Computed values

crystal; space group; functional; remark; ΔH_mix relative to PbO2 (Pbcn) and PbS2 (Pbcn) [meV atom⁻¹]
orthorhombic OPbS; P21212; GAM; doubtful: it includes the strain energy of another functional's geometry; 35.69